Computed values

We ran r²SCAN+D3(BJ) on a sheet of HfPtSe3Te (Pm) (2 layers) (remark: doubtful) and found that its E_vac − E_CBM is 4.97 eV.
In experiments on AlN (wurtzite, P63mc), the electron affinity is 1.9 eV (298 K). We ran DFT (PBE) on a layered hexagonal aluminum nitride(10-10) slab (film 17.2 angstroms in thickness) and found that its E_vac − E_CBM is 2.64 eV.